Computed values

[LDA] AlB2-type MgB2 in P6/mmm: DOS near E_F (about ±0.4 eV) = 0.226 states/eV per atom
[PBEsol+D3] Cd₃Br₄Cl₂ in P-1, nanosheet, 1 layer thick: calculated smallest direct gap = 3.436 eV
[PBEsol] Ge5Si3 in R3m, neutral Si vacancy (site 2 of 3), 32-atom cell: net spin magnetic moment per cell = 0.028 μ_B, max. atomic spin moment m_s = 0.002 μ_B
[PW91] Cu (copper): DOS near E_F (about ±0.4 eV) = 0.326 states/eV per atom
[PBEsol] SnCdSeTe in R3m: mean Fermi speed = 4.831 10⁵ m/s
[HSE06@PBE] SiO2 in P21, (100) surface, 13.1 Å film: electron affinity = 4.2 eV [experiment: SiO2 (amorphous): electron affinity = 0.9 eV (298 K)]
[HSE06] GeSc₂SeTe₃ in Imm2, (100) face, d_slab = 8.6 Å: electron affinity = 3.8 eV
[SevenNet-l3i5 (machine-learned potential)] kappa-Fe3AlC in Pm-3m: polycrystalline shear modulus in the Voigt-Reuss-Hill approximation = 82.82 GPa, Young's modulus (Voigt–Reuss–Hill average) = 218.3 GPa, C11 = 381.9 GPa, C12 = 109.0 GPa, C44 = 58.58 GPa, ν_H = 0.318
[r2SCAN] TiSi₃C₄ in Pmm2, neutral V(Si) (site 2 of 2), 32-atom supercell, referenced to the pure elements (remark: doubtful: it includes the strain energy of another functional's geometry): energy of formation = 7.5 eV
[PBEsol] MoReNi4 in C2/m, (100) surface, 15.3 Å film: DOS near E_F (about ±0.2 eV) = 0.911 states/eV per atom
[r²SCAN+D3(BJ)+SOC] ordered Tl₂CTe₀.₅Se₀.₂₅S₀.₂₅ in R3m (remark: doubtful: it includes the strain energy of another functional's geometry): formation enthalpy = 0.8 eV/atom
[PBEsol] LuNi₂B₂C (lutetium nickel borocarbide) in I4/mmm, (100) face, d_slab = 8.7 Å: work function = 4.0 eV
[r2SCAN] PdSe (palladium(II) selenide) in P6₃/mmc, (11-20) face, d_slab = 7.6 Å: mean nearest-neighbour distance = 2.540 Å, slab thickness d between the centres of the outermost atoms = 5.776 Å, shortest nearest-neighbor distance = 2.508 Å
[PBE] ScInSi₂O₇ in C2: average electron effective mass = 0.55 mₑ
[PBEsol] marcasite iron ditelluride, (010) face, d_slab = 15.4 Å (remark: doubtful): surface energy per unit area = 1.1 J m-2
[r2SCAN] Ga2AlPAs2 in P3m1: hole effective mass (harmonic mean over directions) = 0.188 mₑ